## CaLaCuGa, (110) film, about 10 Å thick, with Sr for the outermost Ca
HSE06 results
vacuum work function: 2.71 eV

## Lu2MnSe4 (I41/amd, tetragonal), Ca_Lu defect, sublattice concentration 1/8
r²SCAN results
theoretical widest band gap in the vicinity of the Fermi level: 1.034 eV
theoretical energy of the lowest unoccupied state relative to the highest occupied state: 0.000 eV

## tungsten diphosphide (Cmc21, orthorhombic), Al_W defect, x_Al = 12.5%
HSE06 results
electronic density of states near the Fermi level (within about 0.4 eV): 0.136 states/eV per atom

## chalcopyrite ZnGeSb2
HSE06 results
conduction-band effective mass: 0.03 m0

## TiSi2C3 (P3m1)
TASK results
theoretical widest band gap in the vicinity of the Fermi level: 1.733 eV
theoretical energy of the lowest unoccupied state relative to the highest occupied state: 1.733 eV

## TiMnIrGe (F-43m, cubic), (110) facet, 8.4-Å-thick slab
HSE06 results
theoretical Eg: 0.00 eV

## scandium sesquiselenide (P21/m, monoclinic), (010) facet, 3.8-Å-thick slab
HSE03 results
theoretical minimum direct band gap: 2.580 eV
measured: bulk Sc2Se3 (Fddd): band gap = 2.13 eV

## Ba2Mg2AsPH2 (P31m, trigonal)
mBEEF results
ΔHf: -0.94 eV per atom

## IrCo2 (P-6m2)
PBEsol results
remark: not the ground state
ΔHf: 0.07 eV per atom

## Sc4Ga3Ge (Pmm2, orthorhombic), V_Sc^0 defect (next to 5 Ga and 2 Ge), 32-atom supercell
LDA results
electronic density of states near the Fermi level (within about 0.4 eV): 0.751 states/eV per atom

## TiNi4Al5 (P4/mmm), Zn substituting for Ni (site 2 of 2), 1 in 16
r2SCAN+rVV10 results
electronic density of states near the Fermi level (within about 0.4 eV): 0.453 states/eV per atom

## InSnSb (R3m, rhombohedral), Cd_In defect (site 1 of 2), sublattice concentration 1/8
r²SCAN results
electronic density of states near the Fermi level (within about 0.4 eV): 0.364 states/eV per atom

## Ba5As2 (C2/c, monoclinic)
PET-OMat-S (machine-learned potential) results
atomic volume: 44.2 Å³/atom

## Zr2NiCu (P21/m), (001) surface, 11.9 Å film
r²SCAN results
surface formation energy: 2.09 J/m^2

## chalcopyrite copper thiogallate (I-42d, tetragonal), Au_Ga defect, sublattice concentration 1/8
r2SCAN+rVV10 results
remark: doubtful: the moment doesn't fit the electron count, so bands are partly filled on this k-mesh
total magnetic moment per cell: 0.593 μB
largest on-site spin moment: 0.046 μB

## Mg3Au2In3Ge (Cm, monoclinic)
LDA results
electronic density of states near the Fermi level (within about 0.4 eV): 0.340 states/eV per atom